{"compound": "hydroxylated wurtzite ZnO(0001), with 5.6 bridging OH per nm²", "system": "surface Zn atom (bonded to 5 O; 1.1 Å below the surface's top heavy atom; one of 6 alike)", "method": "PBEsol ΔSCF on r2SCAN+rVV10 geometries", "remark": "the slab has an unscreened polarization field; the slab's own field lowers the top's lines by roughly 0.2 eV against the substrate's", "core-level Zn 2p3/2 binding-energy shift (relative to the substrate's own line) [eV]": 0.35}
{"compound": "bare amorphous InGaZnO4", "system": "surface Zn atom (bonded to 3 O, and to Cl of the adsorbate; 1.6 Å below the adsorbate-free surface's top heavy atom; one of 2 alike) beside reacted MoO2Cl2 (split into ClMoO2 (on Ga and O) and Cl (on Zn)), coverage 0.86 per nm²", "method": "HSE06 ΔSCF on r2SCAN+rVV10 geometries", "remark": "its lab check passed, but had no case like this; one small patch, and a learned potential made the glass; other products may be lower", "core-level Zn 2p3/2 binding-energy shift (relative to the substrate's own line) [eV]": 0.21}